DFT results

The band of the Si-H stretch of SiH bonded to two Cl and Si (one mode per cell) at the reacting site after the step SiH2Cl2(g) → SiHCl2* + H* (at the two atoms of one dimer (bare Si and bare Si)) on clean Si0.25Ge0.75(001)-2×1 (slab model with a cell area of 2.5 nm²) was studied in rev-vdW-DF2 (remark: the product may have lower forms), where its band position (harmonic approximation) equals 2132 cm-1.
B2 LuAu (cell and coordinates from the r²SCAN meta-GGA) was studied in LAK + Boltzmann transport with a constant mean free path (remark: the same calculation in r2SCAN missed its lab check), where its 1/(e·abs(mean RH)) at 295 K equals 8.61 ×10²² cm⁻³ and its Hall mobility per nm of mean free path at 295 K equals 0.673 cm²/(V s).
thermal ALD of WSi2 on the Si-terminated (112) face of WSi2 in its tetragonal structure (W(C6H6)2 pulse, then SiH4 pulse, then H2 pulse) (doses: 10 Pa for 2 s then 100 Pa for 10 s then 100 Pa for 10 s, with 5 s purges) was studied in a mean-field microkinetic model on rev-vdW-DF2 (worse than guessing on published processes) (remark: this model missed its lab check; the model has no sink for the precursor's carbon, so any that stays limits growth; saturation is unsure, as dense layers rebuild the surface; no growth of WSi2, with solid SiC favoured; that may be false, as this functional puts deposition too far uphill), where its net areal density of Si atoms added per cycle at 400 °C equals 0.12 atoms/nm² and its net areal density of W atoms added per cycle at 400 °C equals 0.058 atoms/nm².
an adsorbed tantalum cluster of 6 atoms on clean TaC(100) (most stable configuration found, no reaction with the surface) was studied in RPBE (remark: the same calculation in r2SCAN+rVV10 missed its lab check; a larger cell may hold a lower, longer shape; rests on an intact structure that is metastable against reacting with the surface), where its energy required to break up into separate 3- and 3-atom clusters on the surface equals 3.67 eV.
A P_Mo center in Mo3Si (trimolybdenum silicide) (Pm-3n, No. 223) was studied in RPBE + defect scattering theory (remark: not checked against measurements), where its dρ_0/dc (c → 0) equals 15.2 μΩ cm per at.%.
Within r²SCAN-D4//ωB97X-D3(BJ), the gas-phase dissociative electron attachment e⁻ + NHiPr → iPr + NH⁻ (parent molecule: isopropylaminyl radical) (remark: not checked against measurements) is found to have a thermochemical reaction threshold ΔE(0 K) of 2.85 eV.
charge-compensated Y/Gd co-doped polar orthorhombic Hf0.5Zr0.5O2 (Pca2_1) with Y on 3.12% and Gd on 3.12% of cation sites and vacancies on 1.56% of O sites (zero stress, single Hf15Zr15YGdO63 SQS, homogeneous polarization switching via Pbcm, O ions crossing the cation planes) was studied in GGA-PBEsol (remark: not checked against measurements), where its energy barrier for polarization reversal equals 146.3 meV per formula unit, its energy difference between the reversed and initial states at fixed dopant positions equals 3.2 meV per formula unit and its switched charge density along c divided by two (Ps) equals 66.2 μC/cm².
Within a mean-field microkinetic model on optB88-vdW//rev-vdW-DF2 (worse than guessing on published processes), thermal ALD of Ru on Ru(0001) from Ru(dmpd)2, then chd (doses: 10 Pa for 2 s then 100 Pa for 10 s, with 5 s purges, chd: 1,3-cyclohexadiene, dmpd: 2,4-dimethylpentadienyl) (remark: this model missed its lab check; the model has no sink for the precursor's carbon, so any that stays limits growth; no growth of Ru, with solid C favoured; that may be false, as this functional puts deposition too far uphill) is found to have a net areal density of Ru atoms added per cycle at 100 °C of 0.00 atoms/nm², a net areal density of Ru atoms added per cycle at 200 °C of 0.00 atoms/nm², a net areal density of Ru atoms added per cycle at 300 °C of 0.00 atoms/nm² and a net areal density of Ru atoms added per cycle at 400 °C of 0.00 atoms/nm².
antipolar orthorhombic (Pbca) ZrO2 co-doped with 12.5 cat.% In and 12.5 cat.% Ta (cell and ions relaxed to zero stress, single Zr24In4Ta4O64 SQS cell) was studied in HSE06 on r²SCAN+rVV10 geometries (remark: not checked against measurements), where its energy relative to the polar o-phase (Pca2_1) equals -4.7 meV per formula unit.
Within rev-vdW-DF2, the process 2 BeCl2(cr) → Be2Cl4(g) (chain structure, space group Ibam, 2 formula units per primitive cell) (remark: this method missed its lab check on differences between like compounds; probably too high, as the crystal has no thermal expansion or disorder) is found to have an entropy change from crystal to vapour at 298 K and a pressure of 1 bar of 209 J/(mol K).
the gas-phase dissociation WSF2⁺ → WSF + F⁺ was studied in ωB97M-V//ωB97X-D3(BJ) (remark: not checked against measurements), where its dissociation energy D_0 equals 14.71 eV.
The F_O–H_i pair in rocksalt magnesia (most stable geometry for each charge state) was studied in HSE (remark: the pair may not be bound; not checked against measurements), where its defect relaxation volume in charge state +2 at EF = E_VBM equals 8.3 Å^3, its relaxation volume in charge state +2 with the Fermi level at the conduction band minimum equals 29.0 Å^3, its lowest (most negative or least positive) strain derivative of the formation energy among defect orientations, (001) biaxial tension, charge state +2, Fermi level at the valence band maximum equals -122 meV/%, its maximum dE_f/dε over defect orientations for biaxial tensile strain in the (001) plane, q = +2, EF at the VBM equals -117 meV/%, its rate of change of the formation energy with uniaxial-stress tensile strain along [110], q = +2, Fermi energy at the valence band edge, lowest value over orientations equals -77 meV/% and its maximum strain derivative of the defect formation energy over orientations, uniaxial tension along [110], charge state +2, Fermi level at the VBM equals -37 meV/%.
a single Ru adatom at a close-packed step of Ir(100) was studied in GGA-PBEsol (remark: functionals disagree on its spin), where its energy change on moving from the terrace to the foot of the step equals -0.438 eV.
Within r²SCAN, a Li_Ga center in monoclinic gallium(III) oxide (4-fold O-coordinated Ga site, mean distance 1.84 Å, total magnetic moment 1 μB for q = -1 and 0 μB for q = -2, metastable configuration for q = -2) (remark: such values missed their lab check) is found to have a Franck–Condon relaxation energy in charge state -1 after a vertical transition from charge state -2 of 0.57 eV, a HR factor, q = -1, starting at the q = -2 geometry of 12, an accepting-mode phonon energy ħΩ for charge state -1, along the -1/-2 configuration coordinate of 33 meV, a Franck–Condon relaxation energy in charge state -2 after a vertical transition from charge state -1 of 0.73 eV, a HR factor, q = -2, starting at the q = -1 geometry of 14 and an accepting-mode phonon energy ħΩ for charge state -2, along the -1/-2 configuration coordinate of 40 meV.
gaseous Ti(NMe2)(OH)2 (name: (dimethylamido)dihydroxotitanium) was studied in ωB97M-V//ωB97X-D3(BJ), where its weight of Ti-centered 3d orbitals in the vertical-ionization hole orbital equals 77 %, its weight of Ti-centered 4s orbitals in the vertical-ionization hole orbital equals 16 %, its ionized-orbital character not attributable to occupied free-atom shells (vertical ionization) equals 5 % and its r.m.s. radius of the orbital that loses an electron on vertical ionisation equals 1.2 Å.
Within r²SCAN, interstitial O at the asymmetric 40.5° grain boundary (5 -14 3)/(-5 -13 6) (Σ23) in bcc Mo (site ranked 36 of 86 from the most stable by a learned potential, 0.66 solute atoms per nm²) (remark: not checked against measurements) is found to have a solute energy relative to that at its most favourable site in bulk Mo (negative values indicate a segregation tendency) of -1.69 eV.
The reaction O-H* + Ru(EtCp)(dmpd) → O-Ru(EtCp)* + Hdmpd (Ru(EtCp)(dmpd) = (2,4-dimethylpentadienyl)(ethylcyclopentadienyl)ruthenium) at a full inhibitor layer of acetic acid (bound by AcOH + OH* → C2H3O2* + H2O; 3.4 per nm²), less one molecule per cell, on a-SiO2 slab with 4.1 surface OH per nm² (surface cell area 1.45 nm², p = 10 Pa) was studied in transition-state theory on HSE06-D3(BJ)//r²SCAN+rVV10 (remark: not checked against measurements; one patch of a glass that a learned potential made; the slab has a lower form; with estimated vibrations), where its Arrhenius activation energy for reaction from the adsorbed state (250 °C) equals 1.51 eV, its log10 of the surface reaction rate constant relative to the adsorbed state, k in s⁻¹, T = 250 °C equals -1.0, its base-10 logarithm of the reverse rate coefficient in s⁻¹ at 250 °C equals 4.5, its −kB d ln k_des/d(1/T) of the gaseous product at 250 °C equals 1.14 eV, its log10 of the desorption rate constant of the gaseous product in s⁻¹ at 250 °C equals 8.7 and its log10 of the reaction probability at 250 °C equals -12.7.
Within r²SCAN+rVV10, polar orthorhombic (Pca21) Hf0.5Zr0.5O2 with Ce on 6.25% of the cation sites ((111) film at +1% biaxial strain, one quasi-random Hf15Zr15Ce2O64 cell) is found to have a crystal density of 8.068 g/cm³ and an effective polar phonon frequency of 291 cm-1.
dissociative electron attachment to gas-phase Ga(GeH3)Cl2 producing GaCl2⁻ and GeH3 was studied in ωB97M-V//ωB97X-D3(BJ) (remark: not checked against measurements), where its thermochemical reaction threshold ΔE(0 K) equals -0.32 eV.
Within r²SCAN, the (10-12)[1-210] symmetric tilt grain boundary in AlB2-type TiB2 (remark: not checked against measurements) is found to have a grain boundary energy of 3.46 J/m^2 and a V_exc per unit area of 0.17 Å.
Within PBEsol (partly with r²SCAN force constants) + T-matrix and Boltzmann transport, a W_B center in BN (boron nitride) (F-43m, No. 216) (charge state q = 0, spin S = 1/2, defect density 1×10²⁰ cm⁻³) (remark: the same calculation in r2SCAN missed its lab check; leaves out scattering by the defect's spin or reorientation; from a small supercell, whose images affect the defect strongly; the force constants are rough; sensitive to a small gap between the defect's levels) is found to have a lattice thermal conductivity κL at 300 K in the mass-only approximation for defect scattering of 324 W/m·K and a LTC at 300 K with the defect modelled solely by changes in interatomic force constants of 343 W/m·K.
Within RPBE on r²SCAN+rVV10 geometries, one Fe atom on a free-standing GaSe monolayer missing one Se atom from its upper face (remark: not checked against measurements; a trap on the path costs more to leave; from below, a trap on the path costs more to leave; leaving the opening costs more) is found to have a through-sheet diffusion barrier from above, starting at the landing site of 1.06 eV and a penetration barrier from below, relative to the landing site of 0.31 eV.
One H2 molecule in amorphous Nb2O5 was studied in r²SCAN on r²SCAN+rVV10 geometries (remark: not checked against measurements; a learned potential made the glass), where its activation energy for permeation, from the gas phase to the top of the easiest path through the glass (median of 5 cells) equals 0.81 eV and its overall diffusion barrier along the optimal minimum-energy path (MEP) through the glass, referenced to the lowest-energy site (5-cell median) equals 0.86 eV.
Within ωB97X-D3(BJ), the reactant complex of the gas-phase protolysis Co(acac)2 + N2H4 → Co(NH2NH)(acac) + Hacac (quartet; Hacac: acetylacetone (enol), acac: acetylacetonate) is found to have a cobalt–oxygen distance for the bond that the reaction cleaves of 1.99 Å, a Mayer bond order of the Co–O bond broken in the reaction of 0.85, a hydrogen–nitrogen distance for the bond that the reaction cleaves of 1.02 Å, a Mayer bond order of the H–N bond broken in the reaction of 0.98, a distance between the Co and N atoms that become bonded in the reaction of 2.13 Å and a Mayer bond order of the Co–N bond formed in the reaction of 0.41.
Within r²SCAN+rVV10, a free-standing (100) film of 3 cation layers cut from antipolar orthorhombic (Pbca) Hf0.5Zr0.5O2 (indexed on a 10.0 × 5.2 × 5.1 Å cell, Hf and Zr in alternate planes, bare) (remark: the same calculation in HSE06 missed its lab check; it may have no barrier to the lower form; only metastable; the k-mesh can miss a band edge) is found to have an ionisation energy I from bulk Ev at the face with higher E_vac of 7.94 eV and an ionization energy from the bulk VBM at the surface with the lower vacuum level of 7.73 eV.
Within HSE06 on r²SCAN geometries, an O atom (bonded to 2 Ga and 1 Zn; 2.52 Å from the defect) at an O vacancy holding one H (charge -1; as H on metal; the missing O was bonded to 2 In and 1 Zn; nearest metals In at 1.6 Å, In at 1.8 Å, Zn at 2.2 Å, Zn at 2.6 Å and In at 3.4 Å) in reduced-density amorphous InGaZnO4 (ρ = 5.24 g cm⁻³) (remark: such values missed their lab check; a learned potential made the glass; metals trap two of the electrons, and in HSE06 such forms are almost never as stable as charge +1) is found to have a ¹⁷O quadrupole coupling constant (C_Q) of 5.02 MHz.
Within rev-vdW-DF2, SiH2Cl adsorbed on Ni/Si-terminated NiSi(111) precovered with 1.9 acac per nm² (1.54 nm² cell, acac: acetylacetonate) (remark: this method missed its lab check on clean surfaces) is found to have a formation energy taking SiH4(g), HCl(g) and H2(g) as reference states of -1.56 eV.
Ta (Im-3m) (in uniaxial strain normal to (111), lateral lattice held) was studied in r²SCAN (remark: past the first instability in r2SCAN), where its length of the most stretched Ta–Ta bond at 45% tensile strain equals 4.148 Å, its length of the most stretched Ta–Ta bond at 48% tensile strain equals 4.233 Å, its length of the most stretched Ta–Ta bond at 51% tensile strain equals 4.319 Å and its length of the most stretched Ta–Ta bond at 54% tensile strain equals 4.405 Å.
Within LAK, Zr5SiSb3 (P6_3/mcm, No. 193) (cell and coordinates from the r²SCAN meta-GGA) is found to have an a-axis ρ₀λ figure of merit in the constant-mean-free-path approximation of 35.0 ×10⁻¹⁶ Ω m², a c-axis ρ₀λ figure of merit in the constant-mean-free-path approximation of 20.2 ×10⁻¹⁶ Ω m² and a ρλ product (constant mean free path, from the direction-averaged conductivity) of 28.1 ×10⁻¹⁶ Ω m².
the isolated neutral Ar–Ca diatomic system (lowest state found, referenced to the free atoms) was studied in scalar-relativistic ωB97M-V (remark: not checked against measurements), where its potential energy of interaction with the atoms 1.1 Å apart equals 67.28 eV, its potential energy of interaction with the atoms 1.2 Å apart equals 48.45 eV, its potential energy of interaction with the atoms 1.3 Å apart equals 34.82 eV, its potential energy of interaction with the atoms 1.4 Å apart equals 25.14 eV, its potential energy of interaction with the atoms 1.5 Å apart equals 18.08 eV and its potential energy of interaction with the atoms 1.6 Å apart equals 12.92 eV.
Within r²SCAN+rVV10//rev-vdW-DF2, the reaction Cu(acac)* + O* → Cu* + CH3C(O)2CHC(CH3)O* on Cu(111) (acac: acetylacetonate) (remark: the same calculation in rev-vdW-DF2 missed its lab check; the saddle is only one stage's, and another may be higher; DFT didn't follow the whole path) is found to have a ΔE‡ from the separately adsorbed reactants of 1.15 eV.
Within r²SCAN-D4//ωB97X-D3(BJ), the gas-phase dissociative electron attachment e⁻ + AlH2Et → AlHEt + H⁻ (remark: not checked against measurements) is found to have a thermochemical reaction threshold ΔE(0 K) of 2.74 eV.